According to rev-vdW-DF2, Ge2BiScS5 (#156) has a calculated lowest direct band-gap energy E_dir of 0.927 eV. According to HSE06 hybrid DFT, W3MoSe8 (Pmm2) has a calculated lowest direct band-gap energy E_dir of 1.556 eV. According to PBE0@PBE, Mg2SiGeO6 (#146) (+1.5% biaxial strain in the (0001) plane, other dimensions held) has a calculated lowest direct band-gap energy E_dir of 7.226 eV. At the HSE06@PBE level, SnSi3Ge4 (P-43m) (-2% biaxial strain in the (001) plane) shows a calculated lowest direct band-gap energy E_dir of 0.606 eV. According to DFT (PBEsol), InAu7O4 (#12) has a calculated lowest direct band-gap energy E_dir of 0.634 eV. At the DFT (PBE) level, Be10ZnCdO12 (#1) (+1% biaxial strain in the (010) plane) shows a calculated lowest direct band-gap energy E_dir of 3.155 eV. According to DFT (PBEsol), ScBiFe2O6 (#146) (remark: doubtful) has a calculated lowest direct band-gap energy E_dir of 0.825 eV. According to GW (G₀W₀@PBE), CaC2-type BaO2 has a calculated lowest direct band-gap energy E_dir of 3.921 eV.